Computed values

## NbO10V3 (No. 6)
LDA results
remark: doubtful: it includes the strain energy of another functional's geometry
enthalpy of mixing ΔH_mix from the P21/m end members V2O5 and Nb2O5: 13.48 meV per atom